With r2SCAN+rVV10, we obtain for a single Ag adatom on Si(111), with one CH3 on each top Si atom (without surface reaction) (remark: this method missed its lab check) an energy required to remove the adatom from the surface to vacuum as a free atom of 0.25 eV.
Calculations on a single Sb adatom on α-cristobalite SiO2(101) with 4.9 F per nm² (without surface reaction) with HSE06+D3(BJ)//r2SCAN+rVV10 (remark: the same calculation in r2SCAN+rVV10 missed its lab check) yield an energy required to remove the adatom from the surface to vacuum as a free atom of 0.25 eV.
Calculations on a single Ti_ad on TiN(111) + 1 ML O (adlayer at the next N lattice positions) (without surface reaction) with r2SCAN+rVV10 (remark: this method missed its lab check; an idealized termination) yield an energy required to remove the adatom from the surface to vacuum as a free atom of 5.25 eV.
Calculations on a single Al adatom on monolayer h-BN (unreacted with the surface) with rev-vdW-DF2 (remark: the same calculation in r2SCAN+rVV10 missed its lab check) yield an energy required to remove the adatom from the surface to vacuum as a free atom of 0.32 eV.